Simulation summary

compound, symmetry, theory, result
MoPtS4, "P-6m2, No. 187", r2SCAN, electronic density of states near the Fermi level (within about 0.2 eV) 0.486 states/eV per atom
AlMn2Ta, "Fm-3m, No. 225", PBEsol, density ρ 10.13 g/cm³; average distance from each atom to its closest neighbor 2.567 angstrom; unit cell dimension a 5.928 angstrom; average nearest-neighbor distance at the 8-coordinate Ta site 2.567 angstrom